Calculated properties

formula; space group; system; theory; calculated Eg [eV]
rhombohedral Na3Ag3Sb2; No. 166; +2% uniaxial strain along [0001]; r2SCAN0; 1.65